Simulation summary

SCAN run on Sb2NAs (space group P-4m2, No. 115), same cell size and shape as In2NAs finished: mean density of states in a window of roughly ±0.2 eV centred on EF = 0.245 states/eV per atom, average Fermi velocity = 4.815 10⁵ m/s
DFT (PBEsol) run on tantalum pentoxide (Ta2O5) (space group C2/m, No. 12) (remark: doubtful: it relaxed to a cell whose proportions differ from the given one's by over 8%) finished: lowest zone-centre optic mode frequency (negative when imaginary) = 92.45 cm⁻¹
PW91+SOC run on barium disilicide (BaSi2) (space group P6/mmm, No. 191), at 1.5 gigapascals finished: mean density of states in a window of roughly ±0.2 eV centred on EF = 0.567 states/eV per atom
GLLB-SC run on CdHgS2 (space group R3m, No. 160), same cell size and shape as MgHgS2 finished: directionally averaged hole effective mass (harmonic mean) = 0.231 m₀